Task: estimate the r2SCAN+U result for tetragonal perovskite VPbO3.
Answer: modulus of rigidity (G) 45 GPa and elastic modulus (E) 109 GPa

Q: What does DFT (PBEsol) give for C15 Be2Ta?
A: The modulus of rigidity (G) is 124 GPa and the elastic modulus (E) is 301 GPa.

Task: estimate the r2SCAN+rVV10 result for Ag6SiO8S (I41/amd, tetragonal).
Answer: modulus of rigidity (G) 24 GPa and elastic modulus (E) 67 GPa

Q: What does r2SCAN meta-GGA give for SnSc3B (Pm-3m, cubic)?
A: The modulus of rigidity (G) is 75 GPa and the elastic modulus (E) is 175 GPa.